Calculated properties

revPBE gives Na$_{2}$MnCl$_{4}$ in Pbam (remark: doubtful: it includes the strain energy of another functional's geometry) a formation energy of -1.49 eV per atom.

LDA gives Zr$_{3}$S$_{4}$Se$_{2}$ in C2/m (remark: doubtful: the gap is so narrow that the bands may be inverted) a hole mass (harmonic mean over directions) of 0.514 m_e.

PBEsol gives a WMo$_{2}$Si$_{6}$(0 0 1) slab in C222 (19.8 Å film) a surface energy of 2.21 J/m².

PBE predicts that substitutional gallium on the germanium site (GaGe) in GeSi$_{2}$C$_{2}$Sn in P3m1 (25% Ga) has a lattice constant a of 3.504 Å, a lattice constant c of 8.891 Å, a mean distance from the doped site to its 3 nearest neighbours of 2.315 Å and a change in volume per atom of -0.302 %.

r2SCAN predicts that substitutional bismuth on the tin site (BiSn) in Au$_{2}$In$_{3}$Sn in R3m (1 in 4) has a density of states within about 0.4 eV of the Fermi level of 0.344 states/eV per atom.

PBEsol predicts that neutral antisite lithium on the zirconium sublattice (LiZr) in LiYHfZr in P3m1 (36-atom cell) has a density of states within about 0.4 eV of the Fermi level of 1.083 states/eV per atom.

PET-OMat-S (machine-learned potential) gives ordered Cs$_{2}$Sb$_{1.5}$As$_{1.5}$ in Cm a bulk modulus of 10 GPa.

PBEsol gives molybdenum mononitride in I4/mmm a formation energy of -0.28 eV per atom. In experiments on MoN (phase not stated), the formation enthalpy is -70 kJ/mol.

PBEsol gives the monoclinic Ge₃SSeTe (010) surface in Cm (10.0 Å film) an ionization energy of 5.02 eV.

PBE+D3(BJ) predicts that ordered Hf$_{0.5}$Zr$_{0.5}$S$_{2}$ in C2/m has a volume of 21.7 Å³ per atom.

TPSS gives a bismuth antimonide(11-20) slab in R3m (11.0 Å film) an ionization energy of 4.29 eV.

PET-OMAD-S (machine-learned potential) predicts that B4AlAs5 in Imm2 has a shear modulus (Hill average) of 81.68 GPa, a Young's modulus (Hill average) of 197.9 GPa, a highest zone-centre vibration of the computed cell of 677.6 cm⁻¹, a Poisson's ratio (Hill average) of 0.211, a Vickers hardness (empirical estimate) of 12.33 GPa and a longitudinal speed of sound in a polycrystal of 6.777 km/s.